Calculated properties

| Compound | Space group | Case | Method | Remark | Result |
|---|---|---|---|---|---|
| reaction TiBr4* + SiH3* → TiBr3* + SiH3Br* on Si-terminated TiSi(210) (axes b < c < a) | - | - | r2SCAN+rVV10//rev-vdW-DF2 | the same calculation in rev-vdW-DF2 missed its lab check; a lower minimum lies just before the saddle | activation energy E$_{a}$ (reference: reactants adsorbed separately) 0.82 eV |
| low-density amorphous InGaZnO$_{4}$ (5.53 g/cm³) with an O vacancy | - | N = 168 atoms, sample 5, E$_{F}$ − E$_{CBM}$ = 0, with respect to ½O$_{2}$ | DD-PBE0 | a learned potential made the glass; not checked against measurements | ΔE$_{f}$ of the most stable configuration among the sites, q = 0 2.64 eV |
| amorphous indium-gallium oxide (1:2 In:Ga) | - | O atom (bonded to 1 In and 3 Ga; 3.96 Å from the defect) at interstitial H (charge +1; as a hydroxyl; nearest metals Ga at 2.4 Å, Ga at 2.5 Å, In at 2.6 Å, In at 2.9 Å and In at 3.1 Å) | DFT (r2SCAN) | not checked against measurements; a learned potential made the glass; without the cell's charged background, about 0.2 eV higher per unit of positive charge; with the core hole its sign may differ | initial-state ΔBE(O 1s) vs. the O mean in the defect-free film 0.06 eV; initial-state O 1s core-level shift (CLS) from the same atom's binding energy in the pristine structure 0.20 eV |
| β-silicon nitride | P6$_{3}$/m | $\mathrm{O_{N}}$, lowest-energy configuration for each charge state | DFT (r2SCAN) | a doubtful state; not checked against measurements | relaxation volume (charge state -1, electron reservoir at the VBM) 1.9 Å3; trace of the relaxation volume tensor for q = -1, E$_{F}$ at the CBM -0.4 Å3; slope of defect formation energy vs. (001) biaxial tensile strain, charge state -1, Fermi level at VBM -123 meV/%; lowest slope of formation energy vs. tensile strain among defect orientations, uniaxial stress along [100], charge -1, Fermi level at the valence band maximum -77 meV/%; upper limit over orientations of the formation energy vs. tensile strain slope, uniaxial stress along [100], charge -1, Fermi energy at the valence band edge 28 meV/% |
| gas-phase dissociative ionization e⁻ + ZnHEt → ZnEt + H⁺ + 2 e⁻ | - | - | ωB97M-V//ωB97X-D3(BJ) | not checked against measurements | thermodynamic threshold (T = 0 K) 16.79 eV |
| step in which adsorbed CCHCCHO and adsorbed O react to give adsorbed CCHCCO and adsorbed OH on Ru(10-15) | - | - | harmonic transition-state theory on RPBE//rev-vdW-DF2 | a much lower path may exist | lg(k$_{f}$/s⁻¹) at 200 °C, site-normalised, unit coverages -7.2; lg(k$_{f}$/s⁻¹) at 300 °C, site-normalised, unit coverages -3.6; lg(k$_{f}$/s⁻¹) at 400 °C, site-normalised, unit coverages -1.0; log10(k$_{rev}$/s⁻¹) at 300 °C, per site at unit coverages -0.6 |
| gas-phase dissociative electron attachment e⁻ + WF5(OSiMe3) → WF4(OSiMe3)⁻ + F | - | - | ωB97M-V//ωB97X-D3(BJ) | not checked against measurements; a ground state's spin is unsure | thermodynamic threshold (T = 0 K) 3.07 eV |
| reaction Ta(HN(CH3)2)(N(CH3)2)(NH2)* → Ta(N(CH3)2)(NH2)* + HN(CH3)2* on N-terminated ε-TaN(10-11) | - | - | r2SCAN+rVV10//rev-vdW-DF2 | the same calculation in rev-vdW-DF2 missed its lab check | activation energy (E$_{a}$) relative to the adsorbed reactant state 0.81 eV |
| the gas-phase dissociative electron attachment e⁻ + PH2(tBu) → PH2⁻ + tBu | - | - | ωB97M-V//ωB97X-D3(BJ) | not checked against measurements | thermodynamic threshold (T = 0 K) 1.56 eV |
| silicon-I | - | $\mathrm{Pd_{Si}}$–$\mathrm{H_{i}}$ complex, charge -1, atom: Si with 3 Si at 2.32 to 2.35 Å and 1 Pd at 2.37 Å, 2.1 Å from the defect | PBEsol ΔSCF on r2SCAN geometries | such values missed their lab check; the ground state's spin is unsure; one k-point can split like atoms by about 0.3 eV; the frozen core may make Si's shifts 10 to 20% too large | ΔBE(Si 2p) vs. defect-free bulk -0.70 eV |
| CuAu-ordered AlGaAs$_{2}$ | - | $\mathrm{Er_{Al}}$, ordered alloy | r2SCAN with HSE06 band edges | - | stable dopant charge state q (the only one) 0.00 e |
| CH$_{3}$C* → CH$_{3}$* + C* on Si-terminated tetragonal MoSi$_{2}$(112) | - | - | optB88-vdW//rev-vdW-DF2 | the same calculation in rev-vdW-DF2 missed its lab check | activation energy (E$_{a}$) relative to the adsorbed reactant state 2.39 eV |
| monoclinic (P21/c) Hf0.5Zr0.5O2 with B on 12.5% of the cation sites and compensating vacancies on 3.12% of the O sites | - | stress-free, one quasi-random Hf14Zr14B4O62 cell | r2SCAN+rVV10 | - | mean q$_{B}$(B) 2.43 e; mean q$_{B}$(Hf) 2.72 e; mean q$_{B}$(Zr) 2.68 e; mean q$_{B}$(O) -1.38 e |
| dissociation of adsorbed Al(CH$_{2}$CHCH$_{2}$)Cl into adsorbed Al(CH$_{2}$CHCH$_{2}$) and Cl on the Al/Ni-terminated NiAl(110) surface | - | - | rev-vdW-DF2 | this method puts whole depositions too far uphill | Δ$_{r}$E for separately adsorbed species 0.56 eV |
| dissociative electron capture by gaseous FeOBr$_{2}$ to give FeBr$_{2}$⁻ and atomic oxygen | - | - | PBE0-D3(BJ)//ωB97X-D3(BJ) | not checked against measurements | thermodynamic threshold (T = 0 K) 0.17 eV |
| hydroxyl-covered (0001) face of alpha-Al$_{2}$O$_{3}$ with 15.3 bridged OH groups/nm² | - | band of the bend of OH bonded to two Al (the 3rd highest in wavenumber of 3 such; one mode per cell) at the reacting site before the step O-H* + MoOCl4 → O-MoOCl3* + HCl, computational cell 1.4 nm² in area | DFT (PBEsol) | not checked against measurements; less sure, as it couples to atoms that were held | integrated IR absorption intensity per cell, polarised along the surface normal 3.5 km/mol |